Q: What does r²SCAN+D4 give for orpiment (As2S3) in P21/c?
A: The formation energy per atom is -0.17 eV atom⁻¹.
In experiments on it, the formation enthalpy is -91.6 kJ/mol (orpiment, 298.15 K).

Task: estimate the HSE06 result for orthorhombic calcium tantalum oxynitride in Pna2_1.
Answer: formation energy per atom -2.45 eV atom⁻¹

Task: estimate the r²SCAN+rVV10 result for trigonal B4C16N16WZn in P-3m1.
Answer: formation energy per atom 0.23 eV atom⁻¹

Task: estimate the r2SCAN result for triclinic Li2Mg2O11Si4 in P-1.
Answer: formation energy per atom -2.94 eV atom⁻¹

Q: What does r²SCANh give for triclinic FeMg14O32Si8Sn in P-1?
A: The formation energy per atom is -2.93 eV atom⁻¹.

Q: What does r2SCAN give for tetragonal Fe6GePb in P4/mmm?
A: The formation energy per atom is 0.19 eV atom⁻¹.

Task: estimate the r²SCANh result for rhombohedral BiCa8In15O32 in R-3m.
Answer: formation energy per atom -2.21 eV atom⁻¹

Task: estimate the r²SCAN+rVV10 result for orthorhombic O7TaY3 in C222_1.
Answer: formation energy per atom -3.77 eV atom⁻¹